| Crystal | Space group | Theory | Remark | E_f [eV/atom] | experiment |
|---|---|---|---|---|---|
| cubic calcium cadmium oxide (Ca3CdO4) | Pm-3m, cubic | DFT (PBEsol) | - | -2.56 | - |
| BeZnSi2As4 | I-4 | N12 | - | -0.15 | - |
| monoclinic ClHNa2O | P21/m, monoclinic | r²SCAN+D3(BJ) | doubtful: it includes the strain energy of another functional's geometry | -1.75 | - |
| tetragonal I4Sc2Se | I4/mmm, tetragonal | DFT (r2SCAN) | - | -0.40 | - |
| rhombohedral nickel molybdenum selenide (NiMo3Se8) | R-3, rhombohedral | DFT (r2SCAN) | doubtful | -0.33 | - |
| K2Na2SeTe | P4mm | PET-MAD-S 1.6 (machine-learned potential) | - | -1.27 | - |
| monoclinic Cu2S3Si | - | PET-MAD-S 1.6 (machine-learned potential) | - | -0.57 | - |
| cubic intermetallic ScCu4Ga | F-43m, cubic | SCAN+rVV10 | - | -0.32 | - |
| BiCrO3 | R3c | vdW-DF-cx | doubtful: it includes the strain energy of another functional's geometry | -1.72 | - |
| cubic calcium indium oxide (Ca3InO) | Pm-3m, cubic | DFT (r2SCAN) | - | -1.57 | - |
| orthorhombic barium strontium zirconium oxide (BaSrZr2O6) | Imm2, orthorhombic | SevenNet-l3i5+D3(BJ) (machine-learned potential) | - | -3.31 | - |
| rhombohedral calcium titanium oxide (CaTiO3) | R-3, rhombohedral | hybrid DFT (HSE06) | - | -3.25 | CaTiO3 (perovskite, Pnma): formation enthalpy -1658.5 kJ/mol (298 K) |
| Mo6IrCu | P4/mmm | hybrid DFT (HSE06) | doubtful: it includes the strain energy of another functional's geometry | 0.19 | - |
| YScZnAg | F-43m | vdW-DF3-opt1 | - | -0.35 | - |
| monoclinic S3Sb2 | P21/m, monoclinic | hybrid DFT (HSE06) | - | -0.20 | S3Sb2 (Pnma): formation enthalpy -141.8 kJ/mol (298 K) |
| orthorhombic CdSeSnTe | Pmn21, orthorhombic | r²SCAN+rVV10 | - | -0.42 | - |
| cubic copper nickel hydride (CuNiH3) | Pm-3m, cubic | DFT (LDA) | - | 0.03 | - |
| rhombohedral magnesium palladium oxide (MgPdO3) | R-3, rhombohedral | TPSS | doubtful: it includes the strain energy of another functional's geometry | -1.37 | - |
| monoclinic intermetallic IrAg2In3 | P2/m, monoclinic | LAK | doubtful: it includes the strain energy of another functional's geometry | 0.12 | - |
| MgTaRh2 | I4/mmm | RPA@r²SCAN | - | -0.58 | - |
| LaBi4AgS8 | R3m | DFT (r2SCAN) | - | -0.74 | - |
| Li3ReO4 | I-42m | SCAN+rVV10 | - | -1.92 | - |
| tetragonal intermetallic CaRhNiGa2 | I-4m2, tetragonal | SevenNet-l3i5 (machine-learned potential) | - | -0.58 | - |
| orthorhombic yttrium silver silicide (Y2AgSi) | Amm2, orthorhombic | hybrid DFT (HSE06) | - | -0.60 | - |